According to r²SCAN+rVV10, a surface Al atom (bonded to 6 Ru and 4 Al, and to Br of the adsorbate; 0.1 Å below the adsorbate-free surface's top heavy atom; one of 2 alike) beside reacted SiBr4 (split into BrSi (on Ru), 2 × Br (on Al and Ru) and Br (on Ru)) on bare RuAl(110) (coverage 1.00 per nm²) (remark: other products may be lower) has a shortest bond length Al-Ru of 2.50 Å, a longest bond length Al-Ru of 2.61 Å, a shortest bond length Al-Al of 2.89 Å, a longest bond length Al-Al of 2.97 Å and a bond length Al-Br (to the adsorbate) of 2.71 Å.